Computed values

tetragonal GeIn2Se (I-42d)
functional: QSGW with the vertex
E_g (QSGW with vertex corrections): 0.55 eV
minimum vertical gap E_g,dir at the vertex-corrected QSGW level: 0.55 eV